{"formula": "CoCrS2Br2", "case": "sheet", "xc": "optB88-vdW", "work function φ [eV]": 5.91}
{"formula": "ordered PdSe0.5Te0.5", "case": "free-standing 2D crystal", "xc": "r2SCAN", "remark": "doubtful", "work function φ [eV]": 4.83}
{"formula": "TiSeTe", "case": "free-standing 2D crystal", "xc": "HSE06", "remark": "doubtful: this k-mesh is coarse for a metal", "work function φ [eV]": 4.73}
{"formula": "CuI2", "case": "sheet", "xc": "r2SCAN", "work function φ [eV]": 5.97}
{"formula": "MoReSe4", "case": "free-standing 2D crystal, -0.75% biaxial strain in its plane", "xc": "PW91", "work function φ [eV]": 4.31}
{"formula": "WVS4", "case": "free-standing 2D crystal", "xc": "PBEsol", "work function φ [eV]": 5.88}
{"formula": "Ta2SiSe2", "case": "free-standing 2D crystal", "xc": "PBE", "work function φ [eV]": 4.83}
{"formula": "TaSe2", "case": "free-standing 2D crystal", "xc": "PBEsol", "work function φ [eV]": 4.69}
{"formula": "WReTe4", "case": "free-standing 2D crystal", "xc": "PBE", "work function φ [eV]": 4.38}
{"formula": "HfSeTe", "case": "free-standing 2D crystal, on the lattice of VSeTe", "xc": "HSE06", "remark": "doubtful: this k-mesh is coarse for a metal", "work function φ [eV]": 5.02}
{"formula": "CrNbS4", "case": "free-standing 2D crystal", "xc": "PBE", "remark": "not the ground state", "work function φ [eV]": 5.74}
{"formula": "SnGe2TeS2Se3", "case": "free-standing 2D crystal", "xc": "r2SCAN", "remark": "doubtful", "work function φ [eV]": 5.63}
{"formula": "VMoS4", "case": "free-standing 2D crystal, on the lattice of WMoS4", "xc": "PBEsol", "work function φ [eV]": 5.94}
{"formula": "FeCl2", "case": "sheet, on the lattice of MgCl2", "xc": "PBEsol", "work function φ [eV]": 5.43}
{"formula": "TiVO4", "case": "free-standing 2D crystal, -0.75% uniaxial strain in its plane, at right angles to a shortest lattice vector", "xc": "PBE", "work function φ [eV]": 6.28}
{"formula": "TaS2", "case": "free-standing 2D crystal", "xc": "r2SCAN", "work function φ [eV]": 6.04}
{"formula": "TaWS2Se2", "case": "free-standing 2D crystal, -1.6% uniaxial strain in its plane, at right angles to a shortest lattice vector", "xc": "PBE+SOC", "remark": "doubtful", "work function φ [eV]": 5.49}
{"formula": "VPtS2Se2", "case": "free-standing 2D crystal, on the lattice of VSnS2Se2", "xc": "LDA", "work function φ [eV]": 5.80}
{"formula": "Zr2Sn2SSe7", "case": "free-standing 2D crystal", "xc": "r2SCAN+rVV10", "work function φ [eV]": 6.04}
{"formula": "ZrSnS2Se2", "case": "free-standing 2D crystal", "xc": "LDA", "remark": "doubtful", "work function φ [eV]": 6.22}
{"formula": "ZrSnSe4", "case": "free-standing 2D crystal", "xc": "PBEsol", "work function φ [eV]": 5.97}
{"formula": "BiGaSe2Te", "case": "sheet", "xc": "revTPSS", "work function φ [eV]": 5.51}
{"formula": "NbWS2Te2", "case": "sheet, +0.5% biaxial strain in its plane", "xc": "r2SCAN", "remark": "doubtful", "work function φ [eV]": 4.94}
{"formula": "Ga2SeTe2", "case": "free-standing 2D crystal, on the lattice of Sc2SeTe2", "xc": "PBEsol", "work function φ [eV]": 4.71}
{"formula": "VOBr", "case": "free-standing 2D crystal", "xc": "PBE", "work function φ [eV]": 4.96}
{"formula": "Ti2MoReSeS7", "case": "free-standing 2D crystal", "xc": "r2SCAN", "remark": "doubtful", "work function φ [eV]": 5.94}
{"formula": "Hf2TaSe6", "case": "free-standing 2D crystal", "xc": "PBE", "work function φ [eV]": 4.91}
{"formula": "WNbTe4", "case": "free-standing 2D crystal", "xc": "rev-vdW-DF2", "work function φ [eV]": 5.08}
{"formula": "HfSnSe2Te2", "case": "free-standing 2D crystal, -3% biaxial strain in its plane", "xc": "r2SCAN", "remark": "doubtful", "work function φ [eV]": 5.28}
{"formula": "ordered TiTe1.5S0.5", "case": "free-standing 2D crystal, +1.5% biaxial strain in its plane", "xc": "PBEsol", "work function φ [eV]": 5.11}
{"formula": "AlGaCuS4", "case": "free-standing 2D crystal", "xc": "WC", "remark": "doubtful", "work function φ [eV]": 6.60}
{"formula": "FeCrO4", "case": "free-standing 2D crystal, -3% uniaxial strain in its plane, at right angles to a shortest lattice vector", "xc": "PBEsol", "work function φ [eV]": 7.04}